First-principles data

[DFT-LDA] Cu4InSn (F-43m): electronic density of states near the Fermi level (within about 0.2 eV) = 0.232 states/eV per atom
[r2SCAN meta-GGA] HfRhPtAl (I-4m2, tetragonal): electronic density of states near the Fermi level (within about 0.2 eV) = 0.183 states/eV per atom, ⟨vF⟩ = 4.388 10⁵ m/s, polarization-averaged intraband plasma energy = 2.621 eV, direction-averaged ρλ = 39.14 10⁻¹⁶ Ω m², bulk resistivity × MFP, c direction = 21.67 10⁻¹⁶ Ω m²
[vdW-DF3-opt1] Nb2MoPd (P4/mmm, tetragonal): electronic density of states near the Fermi level (within about 0.2 eV) = 0.936 states/eV per atom, ⟨vF⟩ = 3.859 10⁵ m/s
[r2SCAN+D3(BJ)] ordered TiS0.5Se1.5 (Pm, monoclinic): electronic density of states near the Fermi level (within about 0.2 eV) = 0.186 states/eV per atom
[DFT (PBEsol)] Li2Al (Cmmm, orthorhombic): electronic density of states near the Fermi level (within about 0.2 eV) = 0.280 states/eV per atom
[r2SCAN meta-GGA] NbPd4 (I4/m): electronic density of states near the Fermi level (within about 0.2 eV) = 0.708 states/eV per atom
[DFT (PBEsol)] Cr5Ta (P6/mmm, hexagonal): electronic density of states near the Fermi level (within about 0.2 eV) = 0.858 states/eV per atom, shear modulus (VRH average) = 63.83 GPa, Young's modulus (Voigt–Reuss–Hill average) = 176.3 GPa, Poisson's ratio (Voigt–Reuss–Hill average) = 0.381, longitudinal sound velocity vl (polycrystalline) = 5.909 km s⁻¹, polycrystalline transverse sound velocity = 2.594 km s⁻¹
[r2SCAN meta-GGA] ScAuIn5 (P4/mmm, tetragonal): electronic density of states near the Fermi level (within about 0.2 eV) = 0.441 states/eV per atom